First-principles data

bilayer of a-Hf0.5Zr0.5O2 on top of a-SiO2, model's only Hf atom bonded to five O in the amorphous Hf0.5Zr0.5O2 in a stack by PBEsol on HSE06 geometries (remark: atoms' shifts narrowly missed their lab check; one small model of the interface; the frozen core made Hf's shifts 21% too large in test molecules) -> initial-state Hf 4f binding-energy shift (relative to the mean line inside the amorphous Hf0.5Zr0.5O2) -0.06 eV